{"compound": "CaCo2C2", "space_group": "I4/mmm", "method": "r2SCAN", "mean net atomic charge of Ca from Bader analysis [e]": 1.44, "mean net atomic charge of Co from Bader analysis [e]": 0.45, "mean net atomic charge of C from Bader analysis [e]": -1.16}
{"compound": "V3Co2Pt2", "space_group": "Cmmm", "method": "r2SCAN", "mean net atomic charge of V from Bader analysis [e]": 1.12, "mean net atomic charge of Co from Bader analysis [e]": -0.46, "mean net atomic charge of Pt from Bader analysis [e]": -1.22}
{"compound": "AgBO2 (silver metaborate)", "space_group": "C2/c, No. 15", "method": "r2SCAN+rVV10", "mean net atomic charge of Ag from Bader analysis [e]": 0.65, "mean net atomic charge of B from Bader analysis [e]": 2.42, "mean net atomic charge of O from Bader analysis [e]": -1.53}
{"compound": "Ti6Sn2O", "space_group": "I4/mmm", "method": "r2SCAN", "mean net atomic charge of Ti from Bader analysis [e]": 0.82, "mean net atomic charge of Sn from Bader analysis [e]": -1.70, "mean net atomic charge of O from Bader analysis [e]": -1.53}
{"compound": "FeCo2Pt9", "space_group": "P4/mmm, No. 123", "method": "r2SCAN", "mean net atomic charge of Fe from Bader analysis [e]": 1.05, "mean net atomic charge of Co from Bader analysis [e]": 0.79, "mean net atomic charge of Pt from Bader analysis [e]": -0.29}
{"compound": "MoMnCo6", "space_group": "Pmm2", "method": "r2SCAN", "mean net atomic charge of Mo from Bader analysis [e]": 0.56, "mean net atomic charge of Mn from Bader analysis [e]": 0.56, "mean net atomic charge of Co from Bader analysis [e]": -0.19}
{"compound": "Sc3Co", "space_group": "P212121", "method": "r2SCAN", "mean net atomic charge of Sc from Bader analysis [e]": 1.00, "mean net atomic charge of Co from Bader analysis [e]": -2.99}
{"compound": "NiPt2Ag", "space_group": "R3m, No. 160", "method": "r2SCAN", "mean net atomic charge of Ni from Bader analysis [e]": 0.48, "mean net atomic charge of Pt from Bader analysis [e]": -0.32, "mean net atomic charge of Ag from Bader analysis [e]": 0.16}